When rhombohedral CaTi(SO₄)₃ [R3c] is calculated with DFT-r2SCAN, the longitudinal e_max is 0.32 C/m2, the maximum d33 over all directions is 4.5 pC/N, the largest piezoelectric shear constant d is 6.2 pC/N, the magnitude of the piezoelectric charge constant under hydrostatic pressure is 2.8 pC/N, the piezoelectric voltage constant g33 maximized over crystal orientation is 36.9 mV m/N and the maximum thickness-mode electromechanical coupling coefficient k_t² is 0.8 %.